formula  functional  remark  site-to-site jump frequency per path along the easiest direction at 25 °C [s⁻¹]  site-to-site jump frequency per path along the easiest direction at 100 °C [s⁻¹]  site-to-site jump frequency per path along the easiest direction at 250 °C [s⁻¹]  site-to-site jump frequency per path along the easiest direction at 400 °C [s⁻¹]
isolated Pt adatom on Cu(100)  transition-state theory on PBEsol with r2SCAN+rVV10's prefactor  the same calculation in r2SCAN+rVV10 missed its lab check on barriers  1.4e-05  0.040  370  57000
isolated W adatom on a pseudomorphic Al monolayer on Ru(0001)  transition-state theory on RPBE with r2SCAN+rVV10's prefactor  not checked against measurements; functionals disagree on its spin; the added element's arrangement is assumed  9.1e+07  7.1e+08  7.3e+09  2.7e+10
a single Cu adatom on W(110) under 1.5% of biaxial compression  transition-state theory on PBEsol with r2SCAN+rVV10's prefactor  not checked against measurements  4.2e+06  5e+07  8.4e+08  4e+09
one Ir adatom on O/Mo(110) (θ_O = 0.5 ML, 2×1 order, O in threefold hollows)  transition-state theory on rev-vdW-DF2 with r2SCAN+rVV10's prefactor  the same calculation in r2SCAN+rVV10 missed its lab check on barriers; the adatom is metastable, as it's lower once it enters or rearranges the surface  2.3e-05  0.059  460  66000